| Crystal | Symmetry | System | Functional | Remark | Result | observed |
|---|---|---|---|---|---|---|
| Ti5In4Ga | P4/mmm | - | PET-OMat-S (machine-learned potential) | - | shear modulus (Hill average) 52.24 GPa; Young's modulus (Hill average) 132.5 GPa; elastic constant C11 162.3 GPa; elastic constant C12 53.67 GPa; elastic constant C13 70.93 GPa; elastic constant C33 140.5 GPa | - |
| V3FeAl2C2 | P3m1 | +1% biaxial strain in the (0001) plane | r²SCAN | - | calculated band gap 0.00 eV | - |
| Ba2CuO3 | Immm | +1.2% biaxial strain in the (001) plane | GGA-PBEsol | - | reflectance at 589 nm 16.02 %; refractive index at 589 nm 2.232; extinction coefficient at 589 nm 0.430; refractive index at 193 nm 2.192; extinction coefficient at 193 nm 0.726 | - |
| CoNiSn | F-43m | - | GGA-PBEsol | not the ground state; without LO-TO splitting | highest zone-center phonon frequency 247 cm⁻¹ | - |
| TaAg5 | C2/m | - | r²SCAN | - | elastic Debye temperature 239.5 K | - |
| ZnInGaSe3Te | P1 | -2.4% uniaxial strain along [100] | TASK | - | calculated band gap 2.26 eV | - |
| ZrSi2-type hafnium digermanide | - | +3% uniaxial strain along [100] | GGA-PBEsol | - | calculated band gap 0.00 eV | unstrained HfGe2 (Cmcm): band gap 0 eV (a metal, no gap) |
| Na2SrSe2 | P-3m1 | +2% biaxial strain in the (11-20) plane, other dimensions held | GLLB-SC | - | mean electron effective mass 0.28 electron masses | - |
| Ag3TaSSe3 | R3m | - | HSE | - | formation energy -0.57 eV per atom | - |
| Ba4SbTe2I | I4/mmm | - | LAK | doubtful | mean electron effective mass 0.38 electron masses | - |
| Sb8SeS5Te6 | Pm | - | PET-OMat-S+D3(BJ) (machine-learned potential) | - | formation energy -0.24 eV per atom | - |
| MgCu2TiTe4 | Amm2 | - | CHGNet 0.3.0 (machine-learned potential) | - | volume 29.2 Å³ per atom | - |
| LiTaSe3 | R3c | - | MACE-MPA-0 (machine-learned potential) | - | formation energy -0.73 eV per atom | - |
| Y6Rh2Al5SnGe4 | Amm2 | - | SevenNet-l3i5 (machine-learned potential) | - | lowest optical phonon at the zone centre (negative if imaginary) 92.50 cm⁻¹ | - |
| ditantalum pentoxide | C2/m | -0.75% biaxial strain in the (010) plane | DD-RSH-CAM | - | calculated band gap 6.23 eV | unstrained Ta2O5 (phase not stated): band gap 4.0 eV |
| yttrium monocarbide | Cmcm | - | HISS+SOC | - | density of states within about 0.2 eV of the Fermi level 0.294 states/eV per atom; mean Fermi velocity 6.611 10⁵ m/s | - |